Computed values

crystal	symmetry	system	experimental value	functional	result
beta-Y2Si2O7	C2/m	La substituting for Y, 1 in 6	-	DD-RSH-CAM	calculated largest Eg near the Fermi energy 8.682 eV; calculated energy gap between occupied and unoccupied states 8.682 eV
In2Ga3P4As	No. 8	neutral In antisite on the Ga site (site 1 of 3), 30 atoms/cell	-	HSE06	calculated largest Eg near the Fermi energy 1.183 eV; calculated energy gap between occupied and unoccupied states 1.183 eV
Ca3C3Cl2	No. 63	Sc dopant on a Ca site (8-fold site), 1/12 substitution	-	r²SCAN+D3(BJ)-ATM	calculated largest Eg near the Fermi energy 0.562 eV; calculated energy gap between occupied and unoccupied states 0.462 eV
iron titanium oxide (Fe2TiO5)	No. 15	Ni dopant on a Fe site, 1/8 substitution	undoped Fe2TiO5 (pseudobrookite, Cmcm): band gap 2.3 eV	DD-r²SCANH	calculated largest Eg near the Fermi energy 1.250 eV; calculated energy gap between occupied and unoccupied states 1.250 eV; total spin magnetic moment of the cell 2 μ_B; largest local spin magnetic moment μ_spin 3.962 μ_B